| Formula | System | Theory | Si 2p3/2 core ionization energy (relative to the vacuum level of the surface with no adsorbate, calibrated using one experimental peak) [eV] | Si 2p3/2 CLS relative to the substrate component [eV] |
|---|---|---|---|---|
| bare (100)-oriented silicon surface with asymmetric dimers in a primitive (2×2) pattern | surface Si atom (bonded to 3 Si, and to O of the adsorbate; 0.5 Å below the adsorbate-free surface's top heavy atom) beside intact adsorbed H2O, adsorbed at an areal density of 0.85/nm² | PBEsol ΔSCF on r2SCAN+rVV10 geometries | 105.24 | 0.90 |